Relaxed structures from a DFT study of a neutral Bi atom on Si's site in clean Si(001)-2×1, strained by +1.5% in its plane

They can include metastable forms and reference structures, such as a clean host or a free molecule. Learned potentials proposed many of the starting structures, and made any amorphous part.

A slab (BiH32Si223, net moment 1 μB), relaxed in r2SCAN+rVV10 with the first 64 atoms held:
256
Lattice="15.6054 0 0 0 15.6054 0 0 0 30" pbc="T T F"
H 1.144 1.951 6
H 2.758 1.951 6
H 5.045 1.951 6
H 6.659 1.951 6
H 8.946 1.951 6
H 10.56 1.951 6
H 12.848 1.951 6
H 14.462 1.951 6
H 1.144 5.852 6
H 2.758 5.852 6
H 5.045 5.852 6
H 6.659 5.852 6
H 8.946 5.852 6
H 10.56 5.852 6
H 12.848 5.852 6
H 14.462 5.852 6
H 1.144 9.753 6
H 2.758 9.753 6
H 5.045 9.753 6
H 6.659 9.753 6
H 8.946 9.753 6
H 10.56 9.753 6
H 12.848 9.753 6
H 14.462 9.753 6
H 1.144 13.655 6
H 2.758 13.655 6
H 5.045 13.655 6
H 6.659 13.655 6
H 8.946 13.655 6
H 10.56 13.655 6
H 12.848 13.655 6
H 14.462 13.655 6
Si 0 1.951 6.955
Si 3.901 1.951 6.955
Si 7.803 1.951 6.955
Si 11.704 1.951 6.955
Si 0 5.852 6.955
Si 3.901 5.852 6.955
Si 7.803 5.852 6.955
Si 11.704 5.852 6.955
Si 0 9.753 6.955
Si 3.901 9.753 6.955
Si 7.803 9.753 6.955
Si 11.704 9.753 6.955
Si 0 13.655 6.955
Si 3.901 13.655 6.955
Si 7.803 13.655 6.955
Si 11.704 13.655 6.955
Si 0 0 8.3
Si 3.901 0 8.3
Si 7.803 0 8.3
Si 11.704 0 8.3
Si 0 3.901 8.3
Si 3.901 3.901 8.3
Si 7.803 3.901 8.3
Si 11.704 3.901 8.3
Si 0 7.803 8.3
Si 3.901 7.803 8.3
Si 7.803 7.803 8.3
Si 11.704 7.803 8.3
Si 0 11.704 8.3
Si 3.901 11.704 8.3
Si 7.803 11.704 8.3
Si 11.704 11.704 8.3
Si 1.951 0 9.639
Si 5.852 0 9.646
Si 9.753 0 9.638
Si 13.654 0 9.646
Si 1.951 3.901 9.639
Si 5.852 3.901 9.646
Si 9.753 3.901 9.639
Si 13.654 3.901 9.646
Si 1.951 7.803 9.639
Si 5.852 7.802 9.646
Si 9.754 7.803 9.639
Si 13.654 7.803 9.646
Si 1.951 11.704 9.639
Si 5.852 11.704 9.646
Si 9.753 11.704 9.638
Si 13.654 11.704 9.646
Si 1.951 1.951 10.98
Si 5.853 1.951 10.992
Si 9.753 1.951 10.979
Si 13.654 1.951 10.993
Si 1.951 5.852 10.979
Si 5.853 5.852 10.992
Si 9.753 5.852 10.978
Si 13.654 5.852 10.992
Si 1.951 9.753 10.98
Si 5.853 9.753 10.992
Si 9.753 9.753 10.979
Si 13.654 9.753 10.993
Si 1.951 13.654 10.98
Si 5.853 13.655 10.992
Si 9.753 13.655 10.978
Si 13.652 13.655 10.991
Si 0.008 1.95 12.329
Si 3.895 1.951 12.329
Si 7.812 1.95 12.33
Si 11.695 1.951 12.329
Si 0.007 5.852 12.328
Si 3.895 5.852 12.329
Si 7.811 5.852 12.329
Si 11.695 5.852 12.329
Si 0.008 9.753 12.329
Si 3.895 9.754 12.329
Si 7.811 9.753 12.329
Si 11.695 9.754 12.33
Si 0.006 13.654 12.326
Si 3.895 13.655 12.329
Si 7.811 13.655 12.329
Si 11.694 13.655 12.329
Si 3.891 0.001 13.673
Si 7.813 0 13.674
Si 11.686 0 13.672
Si 0.014 3.902 13.672
Si 3.895 3.902 13.674
Si 7.82 3.901 13.673
Si 11.694 3.902 13.674
Si 0.007 7.802 13.672
Si 3.888 7.803 13.672
Si 7.812 7.802 13.674
Si 11.686 7.803 13.672
Si 0.012 11.705 13.671
Si 3.896 11.704 13.673
Si 7.819 11.704 13.672
Si 11.692 11.705 13.674
Si 0.007 15.603 13.67
Si 5.852 0.001 14.994
Si 9.749 0 15.046
Si 1.955 3.901 15.039
Si 5.86 3.901 14.992
Si 9.757 3.901 15.046
Si 13.658 3.902 14.991
Si 1.947 7.803 15.039
Si 5.849 7.803 14.992
Si 9.749 7.803 15.046
Si 13.647 7.802 14.989
Si 1.953 11.707 15.036
Si 5.861 11.705 14.992
Si 9.755 11.704 15.046
Si 13.655 11.704 14.99
Si 1.948 15.602 15.036
Si 13.648 15.603 14.987
Si 13.653 1.947 16.319
Si 5.859 1.953 16.327
Si 5.856 5.852 16.325
Si 13.65 5.853 16.324
Si 5.854 9.754 16.324
Si 13.646 9.752 16.322
Si 5.859 13.655 16.327
Si 13.654 13.655 16.322
Si 1.948 1.947 16.388
Si 9.754 1.951 16.403
Si 1.95 5.852 16.394
Si 9.754 5.852 16.402
Si 1.943 9.757 16.387
Si 9.751 9.753 16.401
Si 1.959 13.655 16.394
Si 9.754 13.655 16.402
Si 3.937 1.942 17.691
Si 11.747 1.946 17.705
Si 15.565 1.945 17.695
Si 7.768 1.953 17.717
Si 3.942 5.851 17.7
Si 7.765 5.853 17.711
Si 11.741 5.852 17.713
Si 15.564 5.853 17.699
Si 3.932 9.768 17.688
Si 7.762 9.754 17.712
Si 11.738 9.75 17.711
Si 15.559 9.754 17.695
Si 3.948 13.655 17.707
Si 7.767 13.658 17.714
Si 11.744 13.655 17.706
Si 15.573 13.655 17.693
Si 3.995 0.003 19.048
Si 3.922 3.889 19.032
Si 11.744 3.896 19.049
Si 15.52 3.897 19.032
Si 3.959 7.818 19.021
Si 15.555 7.805 19.04
Si 11.74 11.704 19.049
Si 15.53 11.706 19.033
Si 15.583 15.6 19.04
Si 7.781 0.003 19.064
Si 7.737 3.908 19.063
Si 7.768 7.801 19.058
Si 11.766 7.801 19.063
Si 3.937 11.705 19.052
Si 7.729 11.704 19.056
Si 11.785 15.603 19.051
Si 9.793 0.004 20.292
Si 1.91 3.891 20.256
Si 9.744 3.893 20.291
Si 1.964 7.808 20.251
Si 9.767 7.812 20.31
Si 1.918 11.705 20.264
Si 9.731 11.71 20.276
Si 1.993 15.603 20.261
Si 5.891 0.009 20.522
Si 5.809 3.871 20.492
Si 13.634 3.896 20.506
Si 5.853 7.843 20.48
Si 13.673 7.799 20.514
Si 5.827 11.71 20.518
Si 13.638 11.708 20.495
Si 13.698 15.594 20.497
Si 1.892 5.852 21.55
Si 1.962 1.946 21.577
Si 9.788 1.952 21.609
Si 9.839 5.841 21.583
Si 1.949 9.752 21.574
Si 9.766 9.772 21.605
Si 1.959 13.654 21.579
Si 9.765 13.654 21.592
Si 5.626 5.869 21.774
Si 13.682 1.937 21.878
Si 5.877 1.952 21.935
Si 13.647 5.842 21.903
Si 5.85 9.761 21.919
Si 13.666 9.764 21.884
Si 13.668 13.648 21.892
Si 5.861 13.662 21.909
Si 3.788 1.849 23.124
Si 11.639 1.825 23.102
Si 0.13 2.044 23.108
Si 7.972 2.001 23.143
Si 0.098 5.748 23.112
Si 11.603 5.919 23.149
Si 3.678 5.968 23.104
Si 3.77 9.651 23.118
Si 11.616 9.678 23.117
Si 0.119 9.857 23.111
Si 7.926 9.954 23.133
Si 0.128 13.553 23.112
Si 7.933 13.554 23.118
Si 11.607 13.74 23.11
Si 3.788 13.759 23.119
Bi 7.808 5.734 23.359
Si 2.872 3.89 23.84
Si 0.986 7.802 23.839
Si 2.902 11.709 23.843
Si 10.713 11.713 23.831
Si 1.008 15.602 23.845
Si 8.851 15.566 23.797
Si 10.808 3.838 23.896
Si 8.967 8.046 23.904
Si 3.23 -0.001 24.535
Si 0.652 3.897 24.525
Si 3.207 7.81 24.546
Si 0.68 11.705 24.522
Si 11.065 15.588 24.518
Si 11.171 7.831 24.565
Si 8.49 11.756 24.573
Si 8.649 3.581 24.842

A slab (BiH32Si223, net moment 1 μB), relaxed in r2SCAN+rVV10 with the first 64 atoms held:
256
Lattice="15.6054 0 0 0 15.6054 0 0 0 30" pbc="T T F"
H 1.144 1.951 6
H 2.758 1.951 6
H 5.045 1.951 6
H 6.659 1.951 6
H 8.946 1.951 6
H 10.56 1.951 6
H 12.848 1.951 6
H 14.462 1.951 6
H 1.144 5.852 6
H 2.758 5.852 6
H 5.045 5.852 6
H 6.659 5.852 6
H 8.946 5.852 6
H 10.56 5.852 6
H 12.848 5.852 6
H 14.462 5.852 6
H 1.144 9.753 6
H 2.758 9.753 6
H 5.045 9.753 6
H 6.659 9.753 6
H 8.946 9.753 6
H 10.56 9.753 6
H 12.848 9.753 6
H 14.462 9.753 6
H 1.144 13.655 6
H 2.758 13.655 6
H 5.045 13.655 6
H 6.659 13.655 6
H 8.946 13.655 6
H 10.56 13.655 6
H 12.848 13.655 6
H 14.462 13.655 6
Si 0 1.951 6.955
Si 3.901 1.951 6.955
Si 7.803 1.951 6.955
Si 11.704 1.951 6.955
Si 0 5.852 6.955
Si 3.901 5.852 6.955
Si 7.803 5.852 6.955
Si 11.704 5.852 6.955
Si 0 9.753 6.955
Si 3.901 9.753 6.955
Si 7.803 9.753 6.955
Si 11.704 9.753 6.955
Si 0 13.655 6.955
Si 3.901 13.655 6.955
Si 7.803 13.655 6.955
Si 11.704 13.655 6.955
Si 0 0 8.3
Si 3.901 0 8.3
Si 7.803 0 8.3
Si 11.704 0 8.3
Si 0 3.901 8.3
Si 3.901 3.901 8.3
Si 7.803 3.901 8.3
Si 11.704 3.901 8.3
Si 0 7.803 8.3
Si 3.901 7.803 8.3
Si 7.803 7.803 8.3
Si 11.704 7.803 8.3
Si 0 11.704 8.3
Si 3.901 11.704 8.3
Si 7.803 11.704 8.3
Si 11.704 11.704 8.3
Si 1.951 0 9.64
Si 5.852 0 9.646
Si 9.753 0 9.638
Si 13.654 0 9.646
Si 1.95 3.901 9.639
Si 5.852 3.901 9.646
Si 9.753 3.901 9.639
Si 13.655 3.901 9.646
Si 1.951 7.803 9.639
Si 5.852 7.802 9.646
Si 9.754 7.802 9.638
Si 13.655 7.803 9.646
Si 1.951 11.704 9.64
Si 5.852 11.704 9.646
Si 9.753 11.704 9.639
Si 13.654 11.704 9.646
Si 1.951 1.951 10.98
Si 5.853 1.951 10.992
Si 9.754 1.951 10.979
Si 13.655 1.951 10.993
Si 1.951 5.852 10.98
Si 5.852 5.852 10.992
Si 9.754 5.852 10.979
Si 13.655 5.852 10.993
Si 1.951 9.753 10.98
Si 5.852 9.753 10.991
Si 9.753 9.753 10.978
Si 13.654 9.753 10.992
Si 1.951 13.655 10.981
Si 5.852 13.655 10.992
Si 9.753 13.655 10.978
Si 13.653 13.655 10.991
Si 0.008 1.95 12.33
Si 7.811 1.95 12.329
Si 3.895 1.951 12.329
Si 11.696 1.951 12.33
Si 0.008 5.852 12.33
Si 3.895 5.852 12.329
Si 7.811 5.852 12.329
Si 11.695 5.852 12.329
Si 0.008 9.753 12.329
Si 3.895 9.753 12.329
Si 7.811 9.752 12.328
Si 11.695 9.754 12.329
Si 0.005 13.654 12.328
Si 3.895 13.655 12.33
Si 7.811 13.655 12.328
Si 11.694 13.655 12.329
Si 3.89 0.001 13.673
Si 7.812 0 13.673
Si 11.689 0 13.672
Si 0.014 3.902 13.673
Si 3.895 3.902 13.674
Si 7.818 3.901 13.672
Si 11.696 3.902 13.674
Si 0.008 7.803 13.674
Si 3.888 7.802 13.673
Si 7.812 7.802 13.673
Si 11.689 7.803 13.673
Si 0.01 11.704 13.671
Si 3.892 11.704 13.673
Si 7.816 11.703 13.671
Si 11.693 11.705 13.672
Si 0.008 15.603 13.673
Si 5.852 0 14.995
Si 9.75 0 15.043
Si 13.649 0 14.991
Si 1.956 3.901 15.041
Si 5.859 3.901 14.992
Si 9.756 3.901 15.043
Si 13.658 3.902 14.992
Si 1.949 7.804 15.041
Si 5.85 7.802 14.993
Si 9.75 7.803 15.043
Si 13.649 7.803 14.992
Si 1.951 11.707 15.037
Si 5.857 11.703 14.99
Si 9.754 11.704 15.041
Si 13.654 11.703 14.991
Si 1.949 15.602 15.038
Si 5.857 1.952 16.329
Si 13.656 1.951 16.324
Si 5.855 5.851 16.327
Si 13.657 5.854 16.325
Si 5.849 9.753 16.324
Si 13.648 9.753 16.326
Si 5.851 13.652 16.325
Si 13.657 13.654 16.323
Si 1.948 1.946 16.39
Si 9.757 1.951 16.398
Si 1.951 5.853 16.395
Si 9.757 5.852 16.398
Si 1.942 9.758 16.39
Si 9.75 9.754 16.398
Si 1.956 13.654 16.396
Si 9.752 13.654 16.396
Si 3.936 1.937 17.695
Si 15.568 1.948 17.702
Si 7.771 1.951 17.712
Si 11.744 1.954 17.706
Si 3.941 5.852 17.702
Si 7.77 5.854 17.707
Si 11.744 5.852 17.707
Si 15.57 5.854 17.704
Si 3.931 9.768 17.694
Si 7.76 9.755 17.706
Si 11.735 9.751 17.71
Si 15.562 9.756 17.701
Si 3.944 13.648 17.709
Si 7.763 13.652 17.704
Si 11.741 13.654 17.7
Si 15.573 13.657 17.7
Si 11.787 -0.001 19.042
Si 3.912 3.889 19.029
Si 15.537 3.9 19.041
Si 3.942 7.819 19.027
Si 15.561 7.806 19.043
Si 11.745 11.706 19.05
Si 15.548 11.708 19.041
Si 3.97 15.599 19.05
Si 15.581 15.603 19.044
Si 7.744 3.906 19.058
Si 11.752 3.905 19.053
Si 7.763 7.804 19.053
Si 11.77 7.798 19.058
Si 3.935 11.702 19.062
Si 7.723 11.703 19.052
Si 7.767 15.601 19.052
Si 1.921 3.892 20.283
Si 9.747 3.905 20.3
Si 1.957 7.811 20.276
Si 9.766 7.808 20.298
Si 1.928 11.703 20.292
Si 9.726 11.711 20.267
Si 1.978 15.599 20.284
Si 9.784 15.592 20.265
Si 5.814 3.872 20.471
Si 13.646 3.903 20.506
Si 5.849 7.847 20.474
Si 13.675 7.8 20.511
Si 5.831 11.705 20.523
Si 13.648 11.713 20.492
Si 5.877 15.592 20.507
Si 13.691 15.602 20.497
Si 1.955 1.943 21.59
Si 9.838 1.935 21.583
Si 1.892 5.855 21.563
Si 9.844 5.857 21.608
Si 1.957 9.751 21.595
Si 9.782 9.77 21.596
Si 1.96 13.654 21.596
Si 9.771 13.65 21.596
Si 5.587 5.861 21.742
Si 5.814 1.946 21.889
Si 13.682 1.943 21.88
Si 13.655 5.852 21.904
Si 5.842 9.757 21.927
Si 13.695 9.766 21.871
Si 5.847 13.653 21.919
Si 13.69 13.655 21.885
Si 3.766 1.843 23.137
Si 7.918 1.842 23.066
Si 11.635 1.923 23.119
Si 0.127 2.036 23.111
Si 0.102 5.759 23.115
Si 3.673 5.966 23.114
Si 3.77 9.654 23.136
Si 11.649 9.687 23.103
Si 0.13 9.852 23.121
Si 7.937 9.954 23.128
Si 7.928 13.529 23.128
Si 0.134 13.556 23.121
Si 3.779 13.751 23.132
Si 11.631 13.751 23.103
Si 11.609 5.863 23.16
Bi 7.742 5.845 23.406
Si 2.878 3.891 23.814
Si 0.98 7.803 23.831
Si 2.906 11.705 23.836
Si 8.93 15.5 23.816
Si 0.996 15.601 23.833
Si 9.159 3.618 23.892
Si 9.084 8.097 23.908
Si 10.746 11.72 23.854
Si 11.132 0.016 24.492
Si 0.661 3.898 24.511
Si 11.332 3.868 24.494
Si 11.267 7.818 24.544
Si 0.679 11.703 24.53
Si 3.221 15.598 24.547
Si 3.206 7.81 24.558
Si 8.515 11.741 24.568

A slab (BiH32Si223, net moment 1 μB), relaxed in r2SCAN+rVV10 with the first 64 atoms held:
256
Lattice="15.6054 0 0 0 15.6054 0 0 0 30" pbc="T T F"
H 1.144 1.951 6
H 2.758 1.951 6
H 5.045 1.951 6
H 6.659 1.951 6
H 8.946 1.951 6
H 10.56 1.951 6
H 12.848 1.951 6
H 14.462 1.951 6
H 1.144 5.852 6
H 2.758 5.852 6
H 5.045 5.852 6
H 6.659 5.852 6
H 8.946 5.852 6
H 10.56 5.852 6
H 12.848 5.852 6
H 14.462 5.852 6
H 1.144 9.753 6
H 2.758 9.753 6
H 5.045 9.753 6
H 6.659 9.753 6
H 8.946 9.753 6
H 10.56 9.753 6
H 12.848 9.753 6
H 14.462 9.753 6
H 1.144 13.655 6
H 2.758 13.655 6
H 5.045 13.655 6
H 6.659 13.655 6
H 8.946 13.655 6
H 10.56 13.655 6
H 12.848 13.655 6
H 14.462 13.655 6
Si 0 1.951 6.955
Si 3.901 1.951 6.955
Si 7.803 1.951 6.955
Si 11.704 1.951 6.955
Si 0 5.852 6.955
Si 3.901 5.852 6.955
Si 7.803 5.852 6.955
Si 11.704 5.852 6.955
Si 0 9.753 6.955
Si 3.901 9.753 6.955
Si 7.803 9.753 6.955
Si 11.704 9.753 6.955
Si 0 13.655 6.955
Si 3.901 13.655 6.955
Si 7.803 13.655 6.955
Si 11.704 13.655 6.955
Si 0 0 8.3
Si 3.901 0 8.3
Si 7.803 0 8.3
Si 11.704 0 8.3
Si 0 3.901 8.3
Si 3.901 3.901 8.3
Si 7.803 3.901 8.3
Si 11.704 3.901 8.3
Si 0 7.803 8.3
Si 3.901 7.803 8.3
Si 7.803 7.803 8.3
Si 11.704 7.803 8.3
Si 0 11.704 8.3
Si 3.901 11.704 8.3
Si 7.803 11.704 8.3
Si 11.704 11.704 8.3
Si 1.951 0 9.639
Si 5.852 0 9.646
Si 9.754 0 9.639
Si 13.655 0.001 9.645
Si 1.95 3.901 9.639
Si 5.852 3.901 9.646
Si 9.753 3.901 9.639
Si 13.655 3.901 9.646
Si 1.951 7.803 9.639
Si 5.852 7.803 9.646
Si 9.754 7.803 9.639
Si 13.655 7.803 9.646
Si 1.95 11.704 9.639
Si 5.852 11.704 9.646
Si 9.753 11.704 9.639
Si 13.655 11.703 9.645
Si 1.951 1.951 10.98
Si 5.852 1.951 10.992
Si 9.754 1.951 10.979
Si 13.655 1.951 10.993
Si 1.951 5.852 10.979
Si 5.852 5.852 10.992
Si 9.753 5.852 10.979
Si 13.655 5.852 10.993
Si 1.95 9.753 10.98
Si 5.852 9.753 10.992
Si 9.753 9.753 10.979
Si 13.655 9.753 10.993
Si 1.951 13.655 10.979
Si 5.852 13.655 10.991
Si 9.753 13.655 10.979
Si 13.655 13.655 10.988
Si 7.81 1.95 12.329
Si 0.008 1.95 12.33
Si 3.894 1.951 12.329
Si 11.696 1.951 12.33
Si 0.008 5.852 12.33
Si 3.893 5.852 12.329
Si 7.811 5.852 12.329
Si 11.696 5.852 12.33
Si 0.008 9.753 12.33
Si 3.894 9.754 12.329
Si 7.81 9.753 12.329
Si 11.696 9.754 12.33
Si 0.006 13.654 12.326
Si 3.894 13.655 12.328
Si 7.81 13.655 12.328
Si 11.698 13.655 12.326
Si 3.887 0 13.672
Si 7.811 -0.001 13.673
Si 11.692 -0.002 13.671
Si 0.015 3.902 13.674
Si 3.893 3.901 13.674
Si 7.818 3.901 13.672
Si 11.696 3.902 13.675
Si 0.008 7.802 13.675
Si 3.886 7.803 13.672
Si 7.811 7.803 13.674
Si 11.689 7.802 13.673
Si 0.012 11.706 13.671
Si 3.893 11.705 13.673
Si 7.817 11.704 13.672
Si 11.697 11.707 13.671
Si 0.007 15.603 13.671
Si 13.651 0 14.992
Si 1.955 3.9 15.043
Si 5.857 3.899 14.991
Si 9.756 3.901 15.043
Si 13.66 3.901 14.993
Si 1.948 7.803 15.043
Si 5.847 7.805 14.991
Si 9.749 7.804 15.043
Si 13.65 7.803 14.993
Si 1.952 11.709 15.038
Si 5.857 11.707 14.992
Si 9.758 11.71 15.037
Si 13.658 11.704 14.992
Si 1.946 15.6 15.037
Si 5.847 15.603 14.992
Si 9.752 15.6 15.038
Si 5.853 1.949 16.325
Si 13.657 1.951 16.326
Si 5.852 5.852 16.321
Si 13.655 5.852 16.325
Si 5.851 9.755 16.325
Si 13.653 9.753 16.326
Si 5.852 13.655 16.33
Si 13.655 13.655 16.325
Si 1.943 1.943 16.389
Si 9.762 1.944 16.39
Si 1.95 5.852 16.4
Si 9.754 5.852 16.4
Si 1.942 9.76 16.39
Si 9.761 9.761 16.389
Si 1.954 13.654 16.399
Si 9.751 13.655 16.399
Si 3.931 1.933 17.692
Si 7.774 1.933 17.693
Si 11.745 1.948 17.705
Si 15.568 1.949 17.708
Si 3.945 5.85 17.705
Si 7.759 5.854 17.705
Si 11.743 5.851 17.708
Si 15.566 5.853 17.708
Si 3.93 9.771 17.693
Si 7.773 9.771 17.692
Si 11.741 9.755 17.708
Si 15.564 9.756 17.705
Si 3.942 13.652 17.713
Si 7.762 13.657 17.713
Si 11.74 13.654 17.703
Si 15.569 13.656 17.703
Si 3.905 3.884 19.03
Si 7.759 3.886 19.027
Si 11.743 3.9 19.048
Si 3.945 7.818 19.027
Si 7.799 7.82 19.03
Si 15.567 7.804 19.048
Si 11.734 11.707 19.049
Si 15.531 11.707 19.047
Si 11.778 15.602 19.047
Si 15.575 15.602 19.049
Si 7.772 0 19.064
Si 15.531 3.902 19.051
Si 11.778 7.802 19.051
Si 3.933 11.704 19.065
Si 7.726 11.707 19.059
Si 3.978 15.603 19.059
Si 9.785 0.001 20.285
Si 1.918 3.894 20.296
Si 9.739 3.898 20.287
Si 1.965 7.806 20.286
Si 9.786 7.81 20.297
Si 1.919 11.703 20.285
Si 9.726 11.709 20.28
Si 1.978 15.6 20.28
Si 5.828 3.724 20.412
Si 5.876 7.98 20.412
Si 13.631 3.899 20.51
Si 13.679 7.805 20.511
Si 5.825 11.721 20.528
Si 13.628 11.713 20.5
Si 5.879 15.588 20.528
Si 13.681 15.596 20.5
Si 1.939 1.94 21.597
Si 9.763 1.952 21.596
Si 9.809 5.849 21.595
Si 1.895 5.855 21.595
Si 1.941 9.752 21.595
Si 9.764 9.764 21.597
Si 1.949 13.653 21.596
Si 9.754 13.656 21.596
Si 5.855 1.909 21.946
Si 13.653 1.937 21.882
Si 13.655 5.852 21.899
Si 5.85 9.795 21.946
Si 13.656 9.767 21.882
Si 5.852 13.655 21.924
Si 13.655 13.654 21.9
Bi 5.853 5.852 22.039
Si 11.603 1.842 23.109
Si 3.754 1.859 23.138
Si 0.097 2.025 23.11
Si 7.951 2.047 23.138
Si 0.083 5.755 23.136
Si 11.621 5.949 23.136
Si 3.753 9.657 23.138
Si 11.607 9.679 23.11
Si 7.95 9.846 23.138
Si 0.101 9.862 23.109
Si 7.925 13.546 23.129
Si 0.114 13.553 23.119
Si 3.779 13.764 23.13
Si 11.59 13.756 23.118
Si 8.204 5.713 23.323
Si 3.501 5.992 23.322
Si 2.893 11.719 23.84
Si 10.717 11.714 23.846
Si 0.987 15.595 23.848
Si 8.81 15.59 23.839
Si 2.802 3.858 23.937
Si 10.774 3.885 23.879
Si 0.93 7.819 23.879
Si 8.902 7.847 23.935
Si 3.211 0.002 24.545
Si 11.035 0.001 24.524
Si 0.569 3.871 24.541
Si 11.135 7.833 24.54
Si 0.669 11.703 24.525
Si 8.492 11.703 24.546
Si 8.573 3.806 24.672
Si 3.131 7.898 24.672
